Simulation summary

Measurements on MgCl2 (R-3m) find a formation enthalpy of -641.3 kJ/mol, or -2.216 eV/atom (chlormagnesite, 298.15 K). Calculations on chloromagnesite (MgCl₂) with optB86b-vdW yield a heat of formation of -2.10 eV per atom.
With DFT-r2SCAN, we obtain for orthorhombic RbVMoO₆ (Pnma) a ρ of 3.98 g cm⁻³, a formation energy ΔEcp relative to the most competing phases of 19 meV atom⁻¹ and an E_coh per atom of 5.46 eV per atom.
With a learned potential, on a structure that the potential relaxed and DFT didn't, we obtain for hexagonal AgSnSb (P6₃/mmc) a volume of the MLFF-optimized structure without DFT optimization of 24.27 Å3/atom, a MLFF formation energy E_form of the MLFF-optimised structure without DFT re-optimisation of 0.050 eV per atom and a machine-learned force field energy above the hull of competing phases (MLFF-optimised geometry, not optimised by DFT) of 80 meV atom⁻¹.
Calculations on rock-salt LaSe (Fm-3m) with r2SCAN+rVV10 yield a direction-averaged CLTE at room temperature (full QHA with r2SCAN) of 10.7 10⁻⁶/K and a r²SCAN percentage of the remaining modes' thermal expansion offset at room temperature by modes that stiffen with increasing volume of 1 %.
With DFT-HSE06, we obtain for monoclinic In₂Te₂Se (Cc) a theoretical band gap of 1.70 eV.
With DFT-r2SCAN, we obtain for MgGe2O4 (P2/m) (remark: with a line 81% as strong at 127 cm⁻¹) a Raman shift of the strongest line from 120 to 400 cm⁻¹ of 255 1/cm.
Calculations on YAl3B2 (P6/mmm) with DFT-PBEsol yield an atomic volume of 13.7 Å3/atom.
With DFT-r2SCAN, we obtain for hexagonal Ta₂AuN (P6̄m2) a ρ of 16.75 g cm⁻³, a formation energy ΔEcp relative to the most competing phases of 140 meV atom⁻¹, an E_coh per atom of 6.67 eV per atom and an electronic DOS g(EF) of 0.18 per eV per atom.